Computed values

Task: estimate the a collision-limit estimate on PBE0-D3(BJ) result for the gas-phase reaction PH2Et → PH2 + Et (remark: not checked against measurements).
Answer: common logarithm of an upper bound on the high-pressure-limit rate constant in s⁻¹ at 200 °C -12.0, common logarithm of an upper bound on the high-pressure-limit rate constant in s⁻¹ at 300 °C -6.5 and common logarithm of an upper bound on the high-pressure-limit rate constant in s⁻¹ at 400 °C -2.7

Q: What does a collision-limit estimate on ωB97M(2)//PBE0-D3(BJ) give for the gas-phase reaction Ge(nBu)Cl3 → GeCl3 + nBu (remark: not checked against measurements)?
A: The common logarithm of an upper bound on the high-pressure-limit rate constant in s⁻¹ at 200 °C is -16.4, the common logarithm of an upper bound on the high-pressure-limit rate constant in s⁻¹ at 300 °C is -10.0 and the common logarithm of an upper bound on the high-pressure-limit rate constant in s⁻¹ at 400 °C is -5.5.